[LAK on r²SCAN geometries] amorphous InGaZnO4 (a-InGaZnO4), In atom (neighbours O at 2.00, 2.01, 2.03 and 2.09 Å; nearest metal Zn at 3.04 Å; 1.96 Å from the defect) at an O vacancy (charge +2; the missing O was bonded to 2 In and 1 Zn; nearest metals In at 2.0 Å, In at 2.1 Å, Zn at 2.8 Å, Zn at 3.5 Å and Ga at 3.6 Å) (remark: such values missed their lab check, which had only other elements; a learned potential made the glass; includes a lasting rearrangement of the glass): ¹¹⁵In C_Q = -316 MHz, η (EFG) = 0.34
[r2SCAN] c-Si, substitutional gallium atom neighboring interstitial lithium (Ga_Si–Li_i), most stable configuration of each charge state: lowest principal value of the force dipole tensor at defect charge q = 0 (positive when it dilates the crystal) = 4.9 eV, middle principal value of the elastic dipole tensor P_ij at q = 0 (positive = expands the crystal) = 4.9 eV, elastic dipole tensor, max. principal value (q = 0, > 0 for expansion) = 5.5 eV
[DD-r²SCAN] wurtzite GaN in P63mc, interstitial Ni, in its lowest form at each charge (remark: not checked against measurements): lowest principal value of the force dipole tensor at defect charge q = 0 (positive when it dilates the crystal) = 14.8 eV, middle principal value of the elastic dipole tensor P_ij at q = 0 (positive = expands the crystal) = 15.4 eV, elastic dipole tensor, max. principal value (q = 0, > 0 for expansion) = 19.5 eV
[rev-vdW-DF2] reaction Ru(C2H5)Cp(CO)2* + O* → Ru(C2H4)Cp(CO)2* + OH* on Ru(10-15) precovered with 5.9 O per nm², slab area 1.69 × 10⁻¹⁴ cm² per cell (remark: this method missed its lab check on clean surfaces' barriers; the layer rearranges into a higher form than its reference, and a lower one may exist; the search may have missed a lower arrangement of the layer; the clean surface was searched harder than the layer; the clean surface's cell may differ in width; it binds differently on the clean surface): E_TS(covered) − E_TS(clean), both relative to the gas phase = 1.52 eV
[HISS] alpha-quartz SiO2, interstitial gold (Au_i), μ_tot(q = +2) = 1 μB, μ_tot(q = +1) = 0 μB (remark: such values missed their lab check): Franck–Condon energy E_FC in final charge state +2, from the ground-state geometry of initial charge state +1 = 1.14 eV, Huang-Rhys parameter for charge state +2, from the relaxed geometry of charge state +1 = 32, effective phonon energy ħΩ in charge state +2, along the +2/+1 configuration coordinate = 28 meV, Franck–Condon energy E_FC in final charge state +1, from the ground-state geometry of initial charge state +2 = 1.25 eV, Huang-Rhys parameter for charge state +1, from the relaxed geometry of charge state +2 = 38, effective phonon energy ħΩ in charge state +1, along the +2/+1 configuration coordinate = 26 meV
[r²SCAN+rVV10 on rev-vdW-DF2 geometries] clean monoclinic HfO2(001), ordered monolayer of the phosphonic acid C18H39O3P (R-PO(OH)2 → RPO3H* + H*, R = octadecyl, H* on a surface anion), 2-molecule cell, 2.53 molecules/nm² (remark: not checked against measurements; protons moved, so the layer isn't quite the equation's product; includes a rearrangement of the surface): monolayer formation energy per molecule from the uncoated substrate and the vapor (negative values favorable) = -5.56 eV
[r²SCAN+rVV10] cubic rock salt Al0.83Sc0.17N:O (O on 6.25% of anion sites) with compensating cation vacancies on 2.08% of cation sites, stress-free, Al39Sc8N45O3 SQS supercell, one configuration: mean Bader net atomic charge on aluminum = 2.54 e, mean Bader net atomic charge on scandium = 1.91 e, mean Bader net atomic charge on nitrogen = -2.43 e, mean Bader net atomic charge on oxygen = -1.66 e
[optB88-vdW//rev-vdW-DF2] MoOF3* dissociation to MoF3* + O* at the (110) surface of molybdenum (remark: this method puts whole depositions too far uphill): ΔE of reaction with adsorbates at infinite separation = -0.42 eV